Calculated properties

MnRhGe (manganese rhodium germanide) [P-62m] | r2SCAN | interband ε2 (0.5 eV): 22 | interband ε2 (0.75 eV): 24 | interband ε2 (1 eV): 32 | interband ε2 (1.25 eV): 27 | interband ε2 (1.5 eV): 22 | interband ε2 (2 eV): 17
Sr-Y-Pd compound Sr₃YPd₈ [R3m] | r2SCAN | permittivity at 633 nm (ε1): -5.8 | permittivity at 633 nm (ε2): 21
triclinic CaSi₂O₅ | r²SCAN with spin–orbit coupling | valence spin splitting: 0.00 meV | valence spin splitting coefficient α: 0.00 eV Å | conduction spin splitting: 0.00 meV | conduction spin splitting coefficient α: 0.00 eV Å
Na4Ca2TiP4 [Cc] | r2SCAN | nearest neighbours (Ti–P): 2.35 Å | nearest neighbours (Na–P): 2.80 Å | nearest neighbours (Ca–P): 2.91 Å
cubic strontium difluoride [Fm-3m] | GW (G₀W₀@r²SCAN) | calculated band gap: 11.1 eV
Li₃BaCrN₃ (lithium barium chromium nitride) [R-3] | r2SCAN | field gradient Vzz (Li): 0.103 ×10²¹ V/m² | field gradient's asymmetry (Li): 0.94 | quadrupole coupling size (Li): 0.099 MHz | highest NQR line (Li): 0.057 MHz | field gradient Vzz (Ba): -14.3 ×10²¹ V/m² | field gradient's asymmetry (Ba): 0.00
AgCuIn₂Te₂Se₂ [C2] | r²SCAN+rVV10 | electrons per atom (filled shells, Ag 4d): 9.9 | band centre from the valence band top (filled shells, Ag 4d): -3.84 eV | electrons per atom (filled shells, Cu 3d): 9.8 | band centre from the valence band top (filled shells, Cu 3d): -1.88 eV | electrons per atom (filled shells, In 5s): 1.1 | band centre from the valence band top (filled shells, In 5s): -6.36 eV
Sr-Pd-Sn compound SrPd₆Sn₄ [P-6m2] | r2SCAN | energy of formation: -0.6 eV per atom
WMo2Cr3 [Cmmm] | r2SCAN | mean Bader charge (W): -0.36 e | mean Bader charge (Mo): -0.13 e | mean Bader charge (Cr): 0.20 e
Ho5Ir2 [C2/c], 193Ir Mössbauer spectrum | r2SCAN | isomer shift against Ir metal (Ir): 2.77 mm/s
C₃H₉N₉O₂ [P2₁] | r²SCAN+rVV10 | nearest neighbours (H–N): 1.01 Å | nearest neighbours (C–H): 1.09 Å | nearest neighbours (O–N): 1.25 Å | nearest neighbours (N–N): 1.30 Å | nearest neighbours (C–N): 1.32 Å
PrPt₂B₂C [I4/mmm] | r2SCAN | shear modulus: 84.9 GPa | Young's modulus: 224 GPa | Poisson ratio: 0.32 | density: 11.7 g/cm³ | hydrostatic bulk modulus: 207 GPa | universal anisotropy index: 0.66